r²SCAN with spin–orbit coupling run on Sr3TiO5 (I4/mcm, tetragonal), free carriers (electrons) finished: Seebeck coefficient at 900 K (doping 1e+18 per cm³) = -755 μV/K, Seebeck coefficient at 900 K (doping 1e+19 per cm³) = -557 μV/K, Seebeck coefficient at 900 K (doping 1e+20 per cm³) = -360 μV/K, Seebeck coefficient at 900 K (doping 1e+21 per cm³) = -172 μV/K
HSE06 with spin–orbit coupling run on MgNb4O10 (P1, triclinic), free carriers (electrons) finished: Seebeck coefficient at 900 K (doping 1e+18 per cm³) = -684 μV/K, Seebeck coefficient at 900 K (doping 1e+19 per cm³) = -526 μV/K, Seebeck coefficient at 900 K (doping 1e+20 per cm³) = -328 μV/K, Seebeck coefficient at 900 K (doping 1e+21 per cm³) = -140 μV/K
HSE06 with spin–orbit coupling run on NaInCr2O8·2H2O (C2/m, monoclinic), free carriers (electrons) finished: Seebeck coefficient at 900 K (doping 1e+18 per cm³) = -824 μV/K, Seebeck coefficient at 900 K (doping 1e+19 per cm³) = -626 μV/K, Seebeck coefficient at 900 K (doping 1e+20 per cm³) = -427 μV/K, Seebeck coefficient at 900 K (doping 1e+21 per cm³) = -227 μV/K
HSE06 with spin–orbit coupling run on RbLuSe2 (R-3m, rhombohedral), mobile holes (h⁺) finished: Seebeck coefficient at 900 K (doping 1e+18 per cm³) = 603 μV/K, Seebeck coefficient at 900 K (doping 1e+19 per cm³) = 406 μV/K, Seebeck coefficient at 900 K (doping 1e+20 per cm³) = 220 μV/K, Seebeck coefficient at 900 K (doping 1e+21 per cm³) = 89 μV/K